C12H16N2NiO8 (P-1) by r2SCAN+rVV10 shifted to the HSE06 gap → lowest photon energy with direct absorption coefficient α_dir ≥ 1 μm⁻¹ 4.13 eV, computed E_onset − Eg 0.09 eV, lowest photon energy with direct absorption coefficient α_dir ≥ 10 μm⁻¹ 4.56 eV, α_dir(589 nm) 0.00 per μm, ideal solar cell efficiency for a 0.5 μm thick absorber with direct absorption only 0.0 %
Pt2PdSr6 (P-31m) by r2SCAN meta-GGA → elastic tensor component C11 44.4 GPa, elastic tensor component C12 20.6 GPa, elastic tensor component C13 20.4 GPa, elastic tensor component C33 46.3 GPa, elastic tensor component C44 14.0 GPa, elastic tensor component C15 -1.4 GPa